Calculated properties

compound & symmetry & system & theory & result & measured \\
\hline
BaTiO3 & Amm2 & Mo substituting for Ti, 1 in 8 & HSE & calculated maximum bandgap in the neighbourhood of the Fermi energy 1.740 eV; calculated E$_{gap}$ (HOMO-LUMO) 1.038 eV; total spin moment per cell 2 Bohr magnetons; maximum site-projected spin moment 1.150 Bohr magnetons & undoped BaTiO3 (tetragonal, P4mm): band gap = 3.3 eV \\
LaSeO$_{3}$F(010) surface & P$\bar{1}$ & 13.4 Å thick film & GGA-PBEsol & electron affinity 1.55 eV & - \\
c-boron nitride & - & Fe$_{\mathrm{B}}$, site fraction 1/27 & r²SCAN & energy of substitution 7.15 eV & - \\
BaHfAs$_{2}$O$_{8}$ & P$\bar{3}$ & Ge$_{\mathrm{As}}$, site fraction 1/6 & PET-OMat-S (machine-learned potential) & energy of substitution 0.37 eV & - \\
RbLiPbCl$_{6}$ & P312 & Cl$_{\mathrm{i}}^{0}$, 27-site supercell & vdW-DF2 & total spin moment per cell 1 Bohr magnetons; maximum site-projected spin moment 0.185 Bohr magnetons & - \\
K$_{2}$PdS$_{2}$ & Cmc2$_{1}$ & Vac$_{\mathrm{S}}^{0}$ (site 1 of 2), 30-site supercell & HSE & calculated maximum bandgap in the neighbourhood of the Fermi energy 1.174 eV; calculated E$_{gap}$ (HOMO-LUMO) 1.174 eV & - \\
Ti$_{2}$Zr$_{2}$MoC$_{5}$ & R3m & Vac$_{\mathrm{C}}^{0}$ (site 3 of 5), relative to the pure elements, supercell of 40 atoms & GGA-PBEsol & formation enthalpy 1.01 eV & - \\
ordered In$_{0.4}$Al$_{0.6}$P$_{0.4}$As$_{0.6}$(100) surface & C2 & 18.2 Å thick film & r2SCAN+SOC & ionization potential (IP) 4.86 eV & - \\